DFT results

K2LuIrO6 in Fm-3m by r2SCAN => total magnetic moment per atom 0.00 μ_B/atom
copper manganese chromium oxide CuMnCrO$_4$ in No. 74 by r2SCAN+U => total magnetic moment per atom 0.86 μ_B/atom
thallium mercury neptunium sulfide Tl$_3$HgNp$_3$S$_8$ in No. 2 by r2SCAN+rVV10 => total magnetic moment per atom 0.67 μ_B/atom
CsMn2O4 in Pmmn by r2SCAN+U => total magnetic moment per atom 1.00 μ_B/atom
honeycomb layered Na$_3$Co$_2$SbO$_6$ by r2SCAN+U => total magnetic moment per atom 0.50 μ_B/atom
intermetallic Ca$_3$Mg in No. 63 by r2SCAN => total magnetic moment per atom 0.00 μ_B/atom
intermetallic V$_4$Ga$_3$ in No. 139 by r2SCAN => total magnetic moment per atom 0.00 μ_B/atom
Mn$_7$BO$_{12}$ in No. 142 by r2SCAN+U => total magnetic moment per atom 1.40 μ_B/atom
intermetallic MgNi$_4$Rh in No. 216 by r2SCAN => total magnetic moment per atom 0.53 μ_B/atom
Ga2VMoO6 in C2/c by r2SCAN+U => total magnetic moment per atom 0.00 μ_B/atom
manganese chromium telluride Mn$_3$CrTe$_4$ in No. 164 by r2SCAN => total magnetic moment per atom 0.12 μ_B/atom
SrAgP$_2$O$_7$ in No. 14 by r2SCAN => total magnetic moment per atom 0.00 μ_B/atom